First-principles data

1. orthorhombic ZnCs2Ge2O6 (C2221, #20): r²SCAN r2SCAN gap without the coupling 3.74 eV
2. orthorhombic TlNa3As2 (Ibam, #72): r²SCAN r2SCAN gap without the coupling 1.30 eV
3. monoclinic CaSrBa2S4 (P2/m, #10): r²SCAN r2SCAN gap without the coupling 2.53 eV
4. K2AtBr (R-3m): r²SCAN r2SCAN gap without the coupling 3.72 eV
5. YCuMg30O32 (P4/mmm): r²SCAN r2SCAN gap without the coupling 1.78 eV
6. triclinic C10H8N4 (P-1, #2): r²SCAN r2SCAN gap without the coupling 1.90 eV
7. C22H8F8 (P-1): r²SCAN r2SCAN gap without the coupling 2.75 eV
8. triclinic K2Si4O9 (potassium tetrasilicate) (P-1, #2): r²SCAN r2SCAN gap without the coupling 5.20 eV
9. triclinic C10H8O5 (P-1, #2): r²SCAN r2SCAN gap without the coupling 3.20 eV
10. Rb2SnBr5Cl (I4mm): r²SCAN r2SCAN gap without the coupling 1.69 eV
11. RaThP2 (R-3m): r²SCAN r2SCAN gap without the coupling 0.67 eV
12. Ba3Pd2ThO9 (P-3m1): r²SCAN r2SCAN gap without the coupling 0.62 eV
13. Rb2W2O7 (P21/c): r²SCAN r2SCAN gap without the coupling 2.97 eV
14. trigonal Zn2CaF6 (P-31m, #162): r²SCAN r2SCAN gap without the coupling 5.48 eV
15. monoclinic InBeLiBr4 (P21/m, #11): r²SCAN r2SCAN gap without the coupling 3.71 eV
16. monoclinic C6H16Br4N2Pb (P21/c, #14): r²SCAN r2SCAN gap without the coupling 2.97 eV